DFT results

* pristine monoclinic HfO2(001), etch step PF3(g) → F (on 2 Hf) + PF2 (on 1 Hf and 1 O), with the surface's Hf-O parted (PF3 breaking its P-F bond), 1.06 nm² cell: RPBE//r2SCAN+rVV10 (remark: not checked against measurements; the surface is metastable, as it has a lower form) E_ads before reaction (negative = bound) 0.15 eV, ΔE from the separated reactants to the product -1.89 eV
* bare In0.5Ga0.5As(110), etch step HBr(g) → Br (on 1 In) + H (on 1 As) (HBr splitting its H-Br bond, starting over In and As), 1.46 nm² cell: HSE06-D3(BJ)//r2SCAN+rVV10 (remark: not checked against measurements; the alloy is an ordered stand-in) adsorption energy E_ads before reaction (negative = exothermic) -0.49 eV, reaction energy ΔEr (product relative to isolated reactants) -1.43 eV, E_product,min − E_reactants for the same dissociation, product bonding not necessarily as written -1.56 eV
* α-cristobalite SiO2(101) with 4.9 single silanols per nm², reaction O-Sb(NMe2)2* + H2O → O-Sb(NMe2)(OH)* + HNMe2 (co-reactant's ligand exchange; following O-H* + Sb(NMe2)3 → O-Sb(NMe2)2* + HNMe2; the grafted Sb is bonded to one O of the surface), 1.63 nm² cell: r2SCAN+rVV10 (remark: not checked against measurements) E_ads before reaction (negative = bound) -0.71 eV
* germanium (100)-(2×1) surface, dimer dangling bonds each saturated by one H, reaction Ge-H* + Ti(OiPr)4 → Ge-Ti(OiPr)3* + iPrOH (ligand exchange on a hydrogen-ended surface), 1.28 nm² cell: RPBE//r2SCAN+rVV10 (remark: not checked against measurements) E_ads before reaction (negative = bound) 0.50 eV, E_rxn (separated products vs. separated reactants) 0.69 eV, reaction energy excluding product desorption (separated reactants to adsorbed products) 1.37 eV, product desorption energy -0.68 eV
* GaF3(01-12) with one added GaF3 unit, ligand transfer F* + SiCl4 → Cl* + SiFCl3, which hands Cl to the added Ga atom (originally bonded to 6 F), 2.01 nm² cell: rev-vdW-DF2//r2SCAN+rVV10 (remark: not checked against measurements) E_ads before reaction (negative = bound) -0.52 eV, E(adsorbed products) − E(separated reactants) -0.13 eV, ΔE (separated reactants → separated products, most stable surface structure found) -0.82 eV
* amorphous Si2N2O with surface concentrations [NH2] = 1.7 nm⁻², [OH] = 3.4 nm⁻² and [NH] = 3.4 nm⁻², etch step (*N)(*O)2Si(NH2) + HF(g) → (*O)2SiF(NH2) + *NH (HF breaking the Si-N back bond), at the Si that starts bonded to O at 1.63, O at 1.64, N at 1.71 and N at 1.72 Å, whose 1.72 Å bond breaks, 1.18 nm² cell: RPBE//r2SCAN+rVV10 (remark: not checked against measurements; one patch of a glass that a learned potential made; one site of one small amorphous model; the surface is metastable, as it has a lower form) adsorption energy E_ads before reaction (negative = exothermic) -0.61 eV
* InAs(110) surface without adsorbates, reaction H2O → OH* + H* (dissociative adsorption), 1.57 nm² cell: rev-vdW-DF2//r2SCAN+rVV10 (remark: not checked against measurements) E_ads before reaction (negative = bound) -0.72 eV, ΔE_rxn from the separated reactants to the product 0.30 eV, best-site reaction energy, separated reactants to product (best of the sites found) -0.01 eV
* Cl-Si(100) surface (2×1, 1 Cl on each dimer atom), etch step (*Ge)2(*GeCl)SiCl + Cl2(g) → (*Ge)(*GeCl)SiCl2 + *GeCl (Cl2 breaking the Si-Ge back bond; Ge in place of three of the site's Si neighbours), 1.18 nm² cell: HSE06-D3(BJ)//r2SCAN+rVV10 (remark: not checked against measurements) adsorption energy E_ads before reaction (negative = exothermic) -0.19 eV, reaction energy ΔEr (product relative to isolated reactants) -1.25 eV
* (0001)-oriented beta-Si3N4 with surface concentrations of 6.0 NH2/nm2 and 6.0 NH/nm2, reaction N-H* + GeF4 → N-GeF3* + HF (first ligand exchange), 1.50 nm² cell: HSE06-D3(BJ)//r2SCAN+rVV10 with a ωB97M-V cluster correction (remark: not checked against measurements) adsorption energy E_ads of the reactant (negative = exothermic) -1.43 eV, energy of reaction ΔEr (reactants and products both separated) -0.46 eV, energy change on going from infinitely separated reactants to surface-bound products, before any desorb -0.62 eV, gaseous product desorption energy 0.17 eV
* bare (0001) face of alpha-phase Al2O3, etch step NF3(g) → F (on 1 Al) + NF2 (on 1 O), with the surface's O-Al and O-Al formed (NF3 breaking its N-F bond), 1.37 nm² cell: RPBE//r2SCAN+rVV10 (remark: not checked against measurements) E_ads before reaction (negative = bound) -0.05 eV, ΔE from the separated reactants to the product -1.12 eV, E(lowest product found) − E(separated reactants) for the same dissociation (product bonding may differ from the equation) -1.61 eV
* fluorinated wurtzite ZnO(10-10) with 11.9 F per nm², etch step HF(g) → F (on 3 Zn) + H (on 1 O), with the surface's O-Zn parted (HF splitting its H-F bond, starting over Zn and O), 1.34 nm² cell: rev-vdW-DF2//r2SCAN+rVV10 (remark: not checked against measurements; the surface is metastable, as it has a lower form) adsorption energy E_ads before reaction (negative = exothermic) -0.41 eV, reaction energy ΔEr (product relative to isolated reactants) -0.76 eV
* (100)-oriented TiN with a clean surface, etch step O2(g) → 2 O (each on 1 Ti) (O2 breaking its O-O bond), 1.16 nm² cell: r2SCAN+rVV10 (remark: not checked against measurements) E_ads before reaction (negative = bound) -3.21 eV, ΔE from the separated reactants to the product -6.16 eV
* 2×1-reconstructed Si0.5Ge0.5(100) surface, one Cl per dimer atom, etch step (*GeCl)(*Si)2SiCl + H(g) → Si-H-Si, with the radical bridging the two atoms whose bond has parted (H• breaking the Si-Si back bond), at a site where one Si atom starts bonded to Cl at 2.05, Si at 2.35, Si at 2.36, Ge at 2.47 Å, 1.22 nm² cell: RPBE//r2SCAN+rVV10 (remark: not checked against measurements; one random arrangement of the alloy) E_ads before reaction (negative = bound) 0.10 eV
* H-precovered InN(0001), reaction site excepted, reaction InCH3(g) + NH2* → NH(InH(CH3))* (insertion in a surface bond) at a surface In atom, H on three top atoms in four, a neighbouring In bears H, 1.30 nm² cell: RPBE//r2SCAN+rVV10 (remark: not checked against measurements; the surface rearranged as it relaxed) E_ads before reaction (negative = bound) -1.69 eV, ΔE_rxn from the separated reactants to the product -0.14 eV